cubic gallium arsenide, Ga-site Cr, in its lowest form at each charge; HSE06; lowest principal value of the elastic dipole (positive if it expands the crystal) (charge 0): -1.9 eV; middle principal value of the elastic dipole (positive if it expands the crystal) (charge 0): -1.4 eV; highest principal value of the elastic dipole (positive if it expands the crystal) (charge 0): 4.9 eV
MgZnO2 (Pmc21) with Hf on 6.25% of the Mg sites (1.3×10²¹ cm⁻³), ordered alloy, periodic array of neutral dopants, at the undoped r2SCAN lattice, no spin-orbit coupling; HSE06 on r²SCAN geometries (remark: this method missed its lab check); computed change in the band gap on doping (between the host-like band edges): -0.308 eV
cubic Y2O3 in Ia-3, Zr on Y's site next to interstitial O, in its lowest form at each charge; HSE06 (remark: not checked against measurements); transition level above valence band (-1/-2): 5.59 eV; pressure coefficient of the transition level's height above the valence band (-1/-2): 24 meV/GPa; pressure coefficient of the transition level's depth below the conduction band (-1/-2): 5 meV/GPa
CaO:Be (rock salt, 8 Be_Ca in 16 f.u.), one quasi-random cell, stress-free, space group P1, pseudocubic axes a ≤ b ≤ c; r²SCAN+rVV10 (remark: this method missed its lab check; the rock-salt cell is probably only metastable; the rock-salt cell is partly reconstructed); soft-mode frequency along a: 122 cm-1; soft-mode frequency along b: 122 cm-1; soft-mode frequency along c: 275 cm-1; soft-mode share of the ionic permittivity along a: 0.10; soft-mode share of the ionic permittivity along b: 0.10; soft-mode share of the ionic permittivity along c: 0.06
α-cristobalite SiO2(101) surface with 4.9 single silanol groups per nm², loss peak (mostly the O-H stretch of weakly hydrogen-bonded OH bonded to Si) in the infrared difference spectrum (after less before, reacting groups only, field normal to the surface, 20 cm-1 line width) of the step Zn-O-H* + HfCl4 → Zn-O-HfCl3* + HCl (earlier: ZnMe2 binds at O-H and loses Me as CH4, then H2O replaces the grafted group's Me with OH, releasing CH4), 1.6 nm² cell; r²SCAN+rVV10 (remark: such values missed their lab check in r2SCAN+rVV10; the product may have lower forms); harmonic wavenumber: 3680 cm-1
the reaction HCOOH* → HCO* + OH* on Mo(110) precovered with 1.7 (CH3)3CN per nm², 1.75 nm² cell; harmonic transition-state theory on optB88-vdW//rev-vdW-DF2 (remark: the same calculation in rev-vdW-DF2 missed its lab check on clean surfaces' barriers; any barrier to entering the layer is left out); log10 of the reaction probability per collision from the gas (300 °C, if the layer doesn't block it): 0.0
a-HfO2/a-In2O3 stack, In atom (bonded to 5 O at 2.07 to 2.24 Å; 3.1 Å from the defect's centre; 3.3 Å into the amorphous In2O3 from the interface) at an O vacancy with added N (charge +4; spin moment 1 μB; 0.3 Å into the amorphous In2O3 from the interface) in a stack; PBEsol ΔSCF on HSE06 geometries (remark: atoms' shifts narrowly missed their lab check; one small model of the interface; includes a wider rearrangement of the stack; atoms move off their sites); initial-state part of the In 3d shift (relative to the same atom without the defect): 0.86 eV; final-state (screening) part of the In 3d shift (relative to the same atom without the defect): -0.06 eV
Cl in-diffusion at the Al-terminated (110) surface of γ-TiAl, indices of the four-atom cell, 1.5 Cl atoms/nm², from its most stable site up to 2.15 Å deep to that 2.15 to 5 Å deep; rev-vdW-DF2 + harmonic transition-state theory (remark: not checked against measurements; metastable, as a structure with a displaced host atom lies lower; a lower minimum on the outer side makes the barrier from there higher; the saddle leads to a state with a displaced host atom); log10 of the rate constant in s⁻¹ (200 °C): -7.8; log10 of the rate constant in s⁻¹ (300 °C): -4.1; log10 of the rate constant in s⁻¹ (400 °C): -1.5
surface reaction SiF3N(CH3)2_ads → N(CH3)2_ads + SiF3_ads on Mo5Si3(110), Si termination; r²SCAN+rVV10//rev-vdW-DF2 (remark: not checked against measurements); reaction energy (each species adsorbed separately): -1.07 eV
fluorine interstitial close to the amorphous Al2O3/amorphous InGaZnO4 interface, 0.2 Å into the amorphous Al2O3 from interface 1, bonded to 2 Al at charge +1, bonded to 3 Al at charge -1; HSE06 (remark: one site in one model); net spin moment (charge state -1): 0.00 μB; length of the F atom's shortest bond, to Al (charge state -1): 1.905 Å; intrinsic atomic orbital (IAO) charge of the F atom (charge state -1): -0.48 e
SiH3CH3 on the Si-terminated RhSi(011) surface (MnP type, axes b < a < c) with a precoverage of 12.6 Si per nm², 1.58 nm² cell; optB88-vdW//rev-vdW-DF2 (remark: the same calculation in rev-vdW-DF2 missed its lab check on clean surfaces; the search may have missed a lower arrangement of the layer; it binds differently on the clean surface); change in adsorption energy from the clean surface (positive if weaker): 0.04 eV
near-interface interstitial H atom in the SiO2-on-GaN(1-100) stack, 4.6 Å into the amorphous SiO2 from interface 1, bonded to 1 O at charge +1, bonded to 1 Si at charge -1, Fermi level at the VBM of GaN, against H2 molecules; r2SCAN (remark: one site in one model; not checked against measurements); formation energy (charge 0): 2.25 eV